First-principles data

- wurtzite MgO (P6_3mc): rigid-ion Morse (force field) energy relative to the rock-salt phase 135.4 meV/atom